Calculated properties

According to PET-OMat-S (machine-learned potential), tetragonal As2HgSn [I-42d] has an elastic constant C44 of 26.49 GPa, a Poisson's ratio (Hill average) of 0.318, a longitudinal speed of sound in a polycrystal of 3.297 km/s, a transverse speed of sound in a polycrystal of 1.702 km/s and an elastic Debye temperature of 182.9 K.
According to PET-OMat-S (machine-learned potential), Sc2CuZn3 [R-3m] has an elastic constant C44 of 42.13 GPa, a Poisson's ratio (Hill average) of 0.284, a longitudinal speed of sound in a polycrystal of 4.906 km/s, a transverse speed of sound in a polycrystal of 2.693 km/s and an elastic Debye temperature of 350.5 K.
According to HSE06 hybrid DFT, cubic CuGaIr2 [Fm-3m] has an elastic constant C44 of 137.1 GPa, a Poisson's ratio (Hill average) of 0.313, a longitudinal speed of sound in a polycrystal of 4.944 km/s, a transverse speed of sound in a polycrystal of 2.578 km/s and an elastic Debye temperature of 362.3 K.
According to PET-MAD-S 1.6 (machine-learned potential), rhombohedral Cl6PdRa [R-3m] has an elastic constant C44 of 13.60 GPa, a Poisson's ratio (Hill average) of 0.306, a longitudinal speed of sound in a polycrystal of 2.916 km/s, a transverse speed of sound in a polycrystal of 1.540 km/s and an elastic Debye temperature of 170.7 K.